First-principles data

According to r2SCAN+rVV10, AgCuAl2S4 (I-4) has a density of 3.76 g/cm³, an energy above competing phases of 15 meV/atom and a cohesive energy of 4.31 eV/atom.

According to r2SCAN+U, CuFe2V3O12 (P-1, no. 2) has a density of 3.70 g/cm³ and an energy above competing phases of 66 meV/atom.

According to r2SCAN meta-GGA, gamma''-NbNi3 has a density of 9.26 g/cm³, an energy above competing phases of 7 meV/atom, a cohesive energy of 5.37 eV/atom and a states at Fermi level of 0.38 per eV per atom.

At the r2SCAN meta-GGA level, YRhGe2 (Immm, no. 71) shows a density of 7.44 g/cm³, an energy above competing phases of -13 meV/atom, a cohesive energy of 5.23 eV/atom and a states at Fermi level of 0.25 per eV per atom.

At the r2SCAN meta-GGA level, SrIn2O4 (P21/c, no. 14) shows a density of 6.02 g/cm³, an energy above competing phases of 134 meV/atom and a cohesive energy of 4.67 eV/atom.

At the r2SCAN+rVV10 level, La2ZnBi4 (P-4m2) shows a density of 9.18 g/cm³, an energy above competing phases of -11 meV/atom, a cohesive energy of 3.66 eV/atom and a states at Fermi level of 0.32 per eV per atom.

According to r2SCAN+U, Zn5O2(AsO4)2 (P-1, no. 2) has a density of 5.25 g/cm³ and an energy above competing phases of 38 meV/atom.

According to r2SCAN meta-GGA, TaW (Cmmm, no. 65) has a density of 18.05 g/cm³, an energy above competing phases of 46 meV/atom, a cohesive energy of 8.02 eV/atom and a states at Fermi level of 0.76 per eV per atom.